{"formula": "tetragonal NiNb4P", "sg": "P4/mcc, no. 124", "xc": "r2SCAN+rVV10", "largest intraband plasma frequency [eV]": 3.46, "plasma frequency anisotropy ω_p,max/ω_p,mid": 1.3}
{"formula": "orthorhombic HfTb7S12", "sg": "Pnnm, no. 58", "xc": "r2SCAN+rVV10", "largest intraband plasma frequency [eV]": 2.49, "plasma frequency anisotropy ω_p,max/ω_p,mid": 3.7}
{"formula": "orthorhombic Ga2Er15Si14", "sg": "Imm2, no. 44", "xc": "r2SCAN+rVV10", "largest intraband plasma frequency [eV]": 5.20, "plasma frequency anisotropy ω_p,max/ω_p,mid": 2.8}
{"formula": "rutile TaO2", "sg": "P42/mnm", "xc": "r2SCAN+rVV10", "largest intraband plasma frequency [eV]": 7.67, "plasma frequency anisotropy ω_p,max/ω_p,mid": 2.5}
{"formula": "orthorhombic GaEr", "sg": "Cmcm, no. 63", "xc": "r2SCAN+rVV10", "largest intraband plasma frequency [eV]": 3.93, "plasma frequency anisotropy ω_p,max/ω_p,mid": 1.1}
{"formula": "Sc15Os5C19", "sg": "Cm", "xc": "r2SCAN+rVV10", "largest intraband plasma frequency [eV]": 3.44, "plasma frequency anisotropy ω_p,max/ω_p,mid": 3.1}
{"formula": "monoclinic HfSc2MgDy6S14", "sg": "Pm, no. 6", "xc": "r2SCAN+rVV10", "largest intraband plasma frequency [eV]": 3.12, "plasma frequency anisotropy ω_p,max/ω_p,mid": 4.8}
{"formula": "tetragonal Os3Sc13Te8", "sg": "P-4n2, no. 118", "xc": "r2SCAN+rVV10", "largest intraband plasma frequency [eV]": 1.26, "plasma frequency anisotropy ω_p,max/ω_p,mid": 1.0}